Computed values

We ran DFT (r2SCAN) on Nb3Fe8Pt (space group P3m1) and found that its average volume per atom is 13.4 Å³/atom.